Computed values

Bi2O5S in P1, No. 1, under 5 GPa pressure
functional: rMS-RPBEl
directionally averaged hole effective mass (harmonic mean): 1.313 m₀

Al6AsP5 in Cm, +2% uniaxial strain along [001]
functional: LAK
directionally averaged hole effective mass (harmonic mean): 0.376 m₀

BeMg3S4 in I-42m, No. 121
functional: mTASK
directionally averaged hole effective mass (harmonic mean): 0.799 m₀

YSCl in Pmmn
functional: HSE06+D3
remark: doubtful
directionally averaged hole effective mass (harmonic mean): 0.483 m₀

tellurium dioxide in Ima2, No. 46
functional: r2SCAN+D3(BJ)
directionally averaged hole effective mass (harmonic mean): 1.542 m₀

BeCuGaSe3 in Cc, No. 9
functional: DFT (PBEsol)
remark: doubtful: it relaxed to a cell whose proportions differ from the given one's by over 8%
directionally averaged hole effective mass (harmonic mean): 0.317 m₀
energy measured from that of the Cm ordering with an unlike-pair fraction of 71%: -1.128 meV atom⁻¹

B2 strontium sulphide, under 1.5 GPa pressure
functional: DFT (r2SCAN)
directionally averaged hole effective mass (harmonic mean): 0.441 m₀

HfZr3TiO10 in R3m
functional: DFT (r2SCAN)
directionally averaged hole effective mass (harmonic mean): 0.874 m₀

La2LiO6Ta in P21/c, No. 14, under 3 GPa pressure
functional: hybrid DFT (HSE06)
remark: doubtful
directionally averaged hole effective mass (harmonic mean): 1.490 m₀

zinc thiogallate in P-3m1, No. 164, under 8 GPa pressure
functional: rev-vdW-DF2
directionally averaged hole effective mass (harmonic mean): 0.565 m₀

ordered AlSe0.5S0.5 in Cm, No. 8
functional: rev-vdW-DF2
directionally averaged hole effective mass (harmonic mean): 0.470 m₀
shear modulus (VRH average): 14.53 GPa
Hill-averaged Young's modulus: 36.09 GPa
ν_H: 0.242

monoclinic WO3 in P21/c, +1.5% biaxial strain in the (010) plane
functional: hybrid DFT (HSE06)
remark: doubtful
directionally averaged hole effective mass (harmonic mean): 1.527 m₀